GGA-PBEsol run on trigonal ordered Cd₀.₃₇₅Zn₀.₆₂₅S in P3m1, no. 156, uniaxial [11̄00] strain of +1% finished: energy difference ΔE with respect to the unstrained lattice = 0.380 meV/atom, uniaxial tensile stress (negative in compression) = 0.698 GPa
GGA-PBE run on monoclinic Sr₂CaWO₆ (remark: doubtful: it includes the strain energy of another functional's geometry) finished: formation enthalpy = -2.84 eV/atom